HISS gives As on Si's site near the interface of SiO2 on Si0.75Ge0.25(001) strained to Si (interface 1, depth 1.2 Å into a-SiO₂, 4 oxygen neighbors) (remark: one site in one model; includes a wider rearrangement of the stack; the same calculation in HSE06 missed its lab check) a transition level above valence band of Si0.75Ge0.25 (+1/0) of 0.45 eV.